With PBEsol+SOC, we obtain for Re on the Ni site (Re_Ni) in NiO (R3̄m) (1 in 14) (remark: doubtful: the moment doesn't fit the electron count, so bands are partly filled on this k-mesh) a net spin magnetic moment per cell of 0.826 μB, a largest atomic spin magnetic moment of 1.783 μB and a maximum absolute local orbital moment of 0.124 μB.
Calculations on Ta on the Pb site (Ta_Pb) (site 1 of 2) in Pb₃O₄ (Pbam) (1 in 12) with DFT-r2SCAN (remark: doubtful) yield a net spin magnetic moment per cell of 0.333 μB and a largest atomic spin magnetic moment of 0.062 μB.
Calculations on Nb on the Pt site (Nb_Pt) (site 1 of 2) in TiSn₂Pt₂Se₁₀ (P3m1) (1 in 6) with r2SCAN+rVV10 (remark: doubtful: the moment doesn't fit the electron count, so bands are partly filled on this k-mesh) yield a net spin magnetic moment per cell of 0.776 μB and a largest atomic spin magnetic moment of 0.555 μB.
With DFT-PBEsol, we obtain for a neutral missing Sr atom (V_Sr) (16-fold site) in Li₄Sr₃Si₂N₆ (C2/m) (45-atom cell) (remark: doubtful: the moment doesn't fit the electron count, so bands are partly filled on this k-mesh) a net spin magnetic moment per cell of 0.969 μB and a largest atomic spin magnetic moment of 0.078 μB.
With DFT-r2SCAN, we obtain for Ga on the Ge site (Ga_Ge) in KGeCl₃ (P2₁/m) (1 in 6) a net spin magnetic moment per cell of 1 μB and a largest atomic spin magnetic moment of 0.272 μB.
Calculations on Ta on the Lu site (Ta_Lu) in scheelite-type LuVO₄ (1 in 4) with DFT-r2SCAN yield a net spin magnetic moment per cell of 2 μB and a largest atomic spin magnetic moment of 0.686 μB.
Calculations on a neutral missing As atom (V_As) (next to 4 Al) in InAl₃P₂As₂ (P3m1) (32-atom cell) with vdW-DF2 (remark: doubtful) yield a net spin magnetic moment per cell of 0.425 μB and a largest atomic spin magnetic moment of 0.028 μB.
Calculations on Cl on the I site (Cl_I) (site 3 of 3) in ordered TiBr₀.₅I₂.₅ (Amm2) (1 in 20) with r2SCAN+D3(BJ)-ATM yield a net spin magnetic moment per cell of 8 μB and a largest atomic spin magnetic moment of 0.934 μB.
With DFT-r2SCAN, we obtain for Mg on the Bi site (Mg_Bi) (site 1 of 2) in Sr₂Bi₂O₅ (P2₁/m) (1 in 8) a net spin magnetic moment per cell of 1 μB and a largest atomic spin magnetic moment of 0.376 μB.
With r2SCAN+rVV10, we obtain for Ag on the Pb site (Ag_Pb) in PbTi₃O₇ (P2₁/m) (1 in 4) a net spin magnetic moment per cell of 1 μB and a largest atomic spin magnetic moment of 0.422 μB.
With DFT-PBEsol, we obtain for a neutral Cs vacancy in Cs2LiCoC6N6 (Fm-3m) (32-atom cell) a net spin magnetic moment per cell of 1 μB and a largest atomic spin magnetic moment of 0.354 μB.
With DFT-r2SCAN, we obtain for Pd on the W site (Pd_W) (site 1 of 2) in monoclinic WO₃ (P2₁/c) (1 in 8) (remark: doubtful) a net spin magnetic moment per cell of 2 μB.